Computed values

compound, space group, case, theory, remark, result
V₄Pd (100) surface, Fmmm, 7.7 Å thick, HSE06, -, electron work function 3.81 eV
ScAgTe2, P-421m, -, PBEsol, -, calculated E_gap 0.44 eV
Cd2SnGeAs4, I-42m, "(100) surface, 11.8 Å film", HSE06, -, E_vac − E_VBM 5.34 eV
4Hc-TaSe₂, P6₃mc, "I incorporated on the Se sublattice (site 2 of 4), substituted fraction x = 1/24", OFR2, doubtful: it includes the strain energy of another functional's geometry, ΔE_sub 0.17 eV
SrMg₂Rh₂ (100) surface, P4/mbm, 7.8 Å thick, HISS, -, electron work function 3.74 eV
BiNbO4, P-1, "Fe substituting for Bi (7-fold site), 1 in 4", HSE06, -, ΔE_sub -0.13 eV
Rb₂ZnAsH, P2₁/m, "neutral Rb-site vacancy (17-fold site), supercell of 30 atoms", r2SCAN, doubtful: a label or description may not fit the structure that was computed, mean radial shift ⟨Δr⟩ of the defect's first neighbours (negative if inward) 0.154 Å
AgTlI₂ (100) surface, I4/mcm, 4.1 Å thick, HSE06, -, mean nearest-neighbor separation 3.054 Å; distance between the top and bottom atomic planes of the slab 2.656 Å; minimum distance between any two atoms 2.918 Å
BeP₂, C2/c, "Ir incorporated on the P sublattice (site 1 of 5), substituted fraction x = 1/16", HSE06, -, calculated widest band gap in the vicinity of the Fermi level 1.365 eV; calculated electronic gap between occupied and empty levels 1.365 eV
Pt₂SnBi (100) surface, Pmmn, 8.4 Å thick, r2SCAN, doubtful, N(E) within ~0.2 eV of E_F 0.550 states/eV per atom
TaSnSSe3, Pm, "sheet, 4 layers", r2SCAN+D3(BJ), -, N(E) within ~0.2 eV of E_F 0.388 states/eV per atom
Ni₅InTe, P4/mmm, "neutral H interstitial, 28-atom supercell, elemental reference states", r2SCAN, -, defect formation energy 0.09 eV